First-principles data

formula & symmetry & method & remark & ΔH$_f$ [eV/atom] \\
\hline
thallium vanadium fluoride TlVF$_8$ & Amm2 & PBEsol & - & -2.31 \\
cesium sodium bismuth selenide CsNa$_2$BiSe$_4$ & I-42m & SCAN+rVV10 & - & -0.79 \\
GeSc$_2$S$_4$ & C2/m & PBEsol & - & -1.43 \\
NiAs-type zirconium monotelluride & - & WC & doubtful: it includes the strain energy of another functional's geometry & -0.91 \\
Mg2In2S3Te2 & P-3m1 & r2SCAN & doubtful: it includes the strain energy of another functional's geometry & -0.97 \\
In$_3$BP$_4$ & Amm2 & r2SCAN & - & -0.10 \\
tantalum niobium palladium sulfide TaNbPdS$_6$ & Cm & SevenNet-l3i5 (machine-learned potential) & doubtful: it includes the strain energy of another functional's geometry & -0.81 \\
Mg-Rh-Ni-Ag compound Mg$_4$RhNi$_2$Ag & R-3m & PBEsol & - & -0.20 \\